Simulation summary

We ran r2SCAN+rVV10 on an adatom of Li on free-standing monolayer 2H-WSe2 (remark: depends on the cell's size; a carrier spreads over the cell; not checked against measurements) and found that its ΔHf(q = 0) vs bcc Li is 0.32 eV.
We ran B3LYP-D4/C-PCM with 12 explicit outer waters on aqueous [TaBr(OH)4(H2O)] (octahedral, singlet) and found that its Ta–Br bond length (avg.) is 2.933 Å, its ⟨r(Ta–OOH)⟩ is 1.917 Å, its mean Ta–O(H2O) bond length is 2.216 Å, its number of hydrogen bonds donated to outer-sphere water molecules is 6 and its number of hydrogen bonds accepted from outer-sphere water molecules is 4.